Calculated properties

crystal, space group, case, method, remark, result
Ru2RhNiAl4, R-3m, -, PBE, -, density of states within about 0.2 eV of the Fermi energy 0.194 states/eV per atom
tetragonal Sr2SnNbO6, "P4/mmm, tetragonal", -, LDA, -, density of states within about 0.2 eV of the Fermi energy 0.345 states/eV per atom
KIn2CAs, P4mm, -, WC, doubtful, density of states within about 0.2 eV of the Fermi energy 0.194 states/eV per atom
tetragonal WPt3, "I4/mmm, tetragonal", (001) in-plane biaxial strain of -1.5%, PBE, -, density of states within about 0.2 eV of the Fermi energy 0.646 states/eV per atom; mean magnitude of the group velocity on the Fermi surface 4.664 10⁵ m/s; strain energy per atom 7.901 meV per atom; half-trace of the in-plane stress tensor (compression negative) -5.887 GPa
rhombohedral PbZnSe2, "R-3m, rhombohedral", at p = 1 GPa, r2SCAN+D3(BJ), -, density of states within about 0.2 eV of the Fermi energy 0.027 states/eV per atom
cubic Cr3Si, "Fm-3m, cubic", (110) in-plane biaxial strain of +3%, revPBE, doubtful, density of states within about 0.2 eV of the Fermi energy 0.629 states/eV per atom; mean magnitude of the group velocity on the Fermi surface 2.451 10⁵ m/s; spin polarisation in the vicinity of the Fermi level -64.75 %; highest spin magnetic moment among all atomic sites 1.458 μB
cubic Sr2ScReO6, "Fm-3m, cubic", (001) in-plane biaxial strain of +2.25%, optB86b-vdW, -, density of states within about 0.2 eV of the Fermi energy 0.441 states/eV per atom
W2CuAl5, P4/mmm, -1.6% biaxial strain in the (110) plane, PBE, doubtful, density of states within about 0.2 eV of the Fermi energy 0.118 states/eV per atom; half-trace of the in-plane stress tensor (compression negative) -6.716 GPa
CuCo6Ni, Pm, -, PBE, -, density of states within about 0.2 eV of the Fermi energy 1.099 states/eV per atom; spin polarisation in the vicinity of the Fermi level -72.41 %; highest spin magnetic moment among all atomic sites 1.686 μB
monoclinic GeWO5, "Pm, monoclinic", in the SnWO5 lattice, RPBE, doubtful, density of states within about 0.2 eV of the Fermi energy 0.053 states/eV per atom
cubic Na2HgSn, "F-43m, cubic", -, PBE, -, density of states within about 0.2 eV of the Fermi energy 0.157 states/eV per atom; mean magnitude of the group velocity on the Fermi surface 8.044 10⁵ m/s
hexagonal NbWS4, "P-6m2, hexagonal", -, rev-vdW-DF2, -, density of states within about 0.2 eV of the Fermi energy 0.434 states/eV per atom
orthorhombic IrSi, "Pmmn, orthorhombic", at p = 8 GPa, PW91, -, density of states within about 0.2 eV of the Fermi energy 0.445 states/eV per atom; mean magnitude of the group velocity on the Fermi surface 5.169 10⁵ m/s
orthorhombic La2ScTa, "Pmm2, orthorhombic", -, PBE, -, density of states within about 0.2 eV of the Fermi energy 1.254 states/eV per atom; mean magnitude of the group velocity on the Fermi surface 2.519 10⁵ m/s
tetragonal ordered Hf0.5Zr0.5N, "P4/mmm, tetragonal", -, LAK, -, density of states within about 0.2 eV of the Fermi energy 0.299 states/eV per atom; mean magnitude of the group velocity on the Fermi surface 10.38 10⁵ m/s
Be4CuAl, F-43m, "-4.5% biaxial strain in the (110) plane, other dimensions held", PBE, -, density of states within about 0.2 eV of the Fermi energy 0.137 states/eV per atom; half-trace of the in-plane stress tensor (compression negative) -18.29 GPa
Ti4VCN4, R3m, -0.5% uniaxial strain along [0001], PBE, -, density of states within about 0.2 eV of the Fermi energy 0.464 states/eV per atom; strain energy per atom 0.354 meV per atom; longitudinal stress in uniaxial tension (+) or compression (−) -2.116 GPa
rhombohedral Mn2NiAuPb2, "R3m, rhombohedral", -, LAK, -, density of states within about 0.2 eV of the Fermi energy 0.401 states/eV per atom; spin polarisation in the vicinity of the Fermi level -0.66 %; highest spin magnetic moment among all atomic sites 4.214 μB
rhombohedral MgGePBi, "R3m, rhombohedral", -, PBE+D3(BJ), doubtful, density of states within about 0.2 eV of the Fermi energy 0.370 states/eV per atom
monoclinic Pt2Te2SeS, "Pm, monoclinic", -, r²SCAN, -, density of states within about 0.2 eV of the Fermi energy 0.223 states/eV per atom
tetragonal AuIn4, "I4/mmm, tetragonal", -, WC, -, density of states within about 0.2 eV of the Fermi energy 0.418 states/eV per atom
orthorhombic NbMoN2, "Pmm2, orthorhombic", in the WMoN2 lattice, rSCAN, -, density of states within about 0.2 eV of the Fermi energy 0.370 states/eV per atom
monoclinic PtCoGeSi, "P2_1, monoclinic", -, PBE, -, density of states within about 0.2 eV of the Fermi energy 0.540 states/eV per atom
cubic Laves phase NaPt2, -, at p = 2.5 GPa, PBEsol, -, density of states within about 0.2 eV of the Fermi energy 0.380 states/eV per atom
Sr2RuNbO6, I4/m, -, PBE, -, density of states within about 0.2 eV of the Fermi energy 0.336 states/eV per atom; spin polarisation in the vicinity of the Fermi level -85.58 %; highest spin magnetic moment among all atomic sites 0.768 μB
rock salt SnSb, -, -1% axial strain in the [111] direction, optB86b-vdW, "doubtful: the k-mesh, or the interpolation on it, may be too coarse", density of states within about 0.2 eV of the Fermi energy 0.485 states/eV per atom; mean magnitude of the group velocity on the Fermi surface 12.87 10⁵ m/s
TiSSe, -, nanosheet, r²SCAN, -, density of states within about 0.2 eV of the Fermi energy 0.130 states/eV per atom
hexagonal ZnAg3, "P6_3/mmc, hexagonal", -, r²SCAN, -, density of states within about 0.2 eV of the Fermi energy 0.232 states/eV per atom
hexagonal WCrP2Cl2, "P-6m2, hexagonal", at p = 1 GPa, LDA (VWN), -, density of states within about 0.2 eV of the Fermi energy 0.817 states/eV per atom
rhombohedral IrCu6Al, "R-3m, rhombohedral", (0001) in-plane biaxial strain of -3%, LAK, -, density of states within about 0.2 eV of the Fermi energy 0.472 states/eV per atom
hexagonal BeSiP2, "P-6m2, hexagonal", -, PBE, -, density of states within about 0.2 eV of the Fermi energy 0.460 states/eV per atom; mean magnitude of the group velocity on the Fermi surface 6.475 10⁵ m/s
CaTiB4C4, P4/m, -1% biaxial strain in the (001) plane, LDA, -, density of states within about 0.2 eV of the Fermi energy 0.135 states/eV per atom